Computed values

Ca₂BiO₆As (space group Cmc2₁, No. 36)
functional: r2SCAN+rVV10
density ρ: 5.29 g/cm3
signed distance to the hull of all other phases (positive above): -31 meV atom⁻¹
cohesive energy (E_coh): 5.07 eV atom⁻¹

PtNiSi₂ (space group P2₁/m, No. 11)
functional: r2SCAN
density ρ: 9.51 g/cm3
signed distance to the hull of all other phases (positive above): -7 meV atom⁻¹
cohesive energy (E_coh): 5.51 eV atom⁻¹
D(EF): 0.34 per eV per atom

PbHo₂C (space group P6₃/mmc, No. 194)
functional: r2SCAN
density ρ: 10.18 g/cm3
signed distance to the hull of all other phases (positive above): -21 meV atom⁻¹
D(EF): 0.42 per eV per atom

AlFe₃Mn₄ (space group Immm, No. 71)
functional: r2SCAN
density ρ: 6.75 g/cm3
signed distance to the hull of all other phases (positive above): 42 meV atom⁻¹
cohesive energy (E_coh): 3.87 eV atom⁻¹
D(EF): 0.53 per eV per atom